PBE+U predicts that F$_3$MgOV [C222$_1$] has a unit-cell parameter a of 5.550 Å, a lattice constant b of 9.917 Å and a c-axis length of 5.585 Å.

r2SCAN predicts that F$_3$PY$_2$ [Cmmm] (at 4 gigapascals) has a unit-cell parameter a of 7.857 Å, a lattice constant b of 8.503 Å, a c-axis length of 4.049 Å, a ρ of 3.263 g/cc, a mean distance to the closest neighbouring atom of 2.232 Å and a d$_{min}$(F–first shell) of 2.135 Å.

PBEsol predicts that HfZrN (hafnium zirconium nitride) [Cmmm] (ε$_{biax}$ = -0.8% in the (100) plane) has a unit-cell parameter a of 7.500 Å, a lattice constant b of 7.551 Å, a c-axis length of 3.221 Å, a ρ of 10.33 g/cc, a mean distance to the closest neighbouring atom of 2.222 Å and a d$_{min}$(N–first shell) of 2.217 Å.

PBEsol predicts that a sheet of Ga$_2$SSe has a unit-cell parameter a of 3.671 Å, a mean distance to the closest neighbouring atom of 2.408 Å and an out-of-plane distance between the outermost atoms of 4.727 Å.